Q: What does r2SCAN meta-GGA give for Al2ScLaO6 (Imm2) (ε_biax = -1.6% in the (001) plane)?
A: The lattice constant a is 5.215 Å, the lattice constant b is 7.295 Å, the lattice constant c is 5.277 Å, the density is 5.521 g/cm³, the mean distance to the nearest neighbour is 1.946 Å and the shortest distance from Sc to its first shell of neighbours is 2.173 Å.

Task: estimate the HSE06+BSE result for C2Br6Zn (P21/c) (external pressure of 2 GPa).
Answer: binding energy of the lowest direct exciton 1.052 eV and energy of the lowest bright exciton 2.592 eV